At the DFT-PBE level, ZnSrSbF [P4/nmm] shows a cell volume per atom of 22.4 Å^3/atom.